Computed values

Formula	Symmetry	System	Functional	Remark	Surface energy [J/m2]
Mg6Y2Zr	P6/mmm	(10-10) surface, 7.7 Å film	PBEsol	-	0.98
LaO2	Immm	(010) surface, 13.2 Å film	HSE06	-	0.55
AgIn (10-10) surface	P6/mmm	18.1 Å thick film	HSE06	doubtful: it includes the strain energy of another functional's geometry	0.50
FePd₂Ni₅ (100) surface	I4/mmm	7.3 Å thick film	PBEsol	-	2.31
Pt₅Ge (110) surface	C2/m	4.5 Å thick film	BEEF-vdW	doubtful: it includes the strain energy of another functional's geometry	1.35
Ti₆CoCu (100) surface	I4/mmm	10.5 Å thick film	N12	doubtful: it includes the strain energy of another functional's geometry	2.03
Bi5Sb7	Cm	(010) surface, 19.9 Å film	r2SCAN	-	0.49
Ga2GeSe	I-42d	(110) surface, 4.0 Å film	PBEsol	-	0.49
TaNiSi (10-10) surface	P-62m	15.9 Å thick film	r2SCAN	-	2.89
Ti₅WCo₄ (110) surface	P4/mmm	6.4 Å thick film	SevenNet-l3i5 (machine-learned potential)	-	1.69
Co2AuCu3Sn6	P312	(11-20) surface, 7.0 Å film	r2SCAN	-	0.98
Ca2SnSe4	Pbam	(010) surface, 11.7 Å film	r²SCAN+SOC	doubtful: it includes the strain energy of another functional's geometry	0.62
Co₂Ga₂Sn (0001) surface	P-3m1	9.7 Å thick film	r2SCAN	-	1.57
Ca₂RhF₈ (001) surface	C2/m	12.7 Å thick film	SevenNet-l3i5 (machine-learned potential)	-	0.37
Ti₃Ru₂Pt (101) surface	P4/mmm	11.7 Å thick film	r²SCAN+rVV10+SOC	-	2.83
MoCo2Al	Fm-3m	(110) surface, 10.3 Å film	EAM (force field)	-	1.60